Computed values

ωB97X-D3(BJ) run on initial complex formed between Ti(OH)3Br and H2O in the gas phase before protolytic cleavage to Ti(OH)4 and HBr, spin multiplicity 1 finished: H-Br distance (bond that the reaction forms) = 2.67 Å, H-Br Mayer bond order (bond that the reaction forms) = 0.04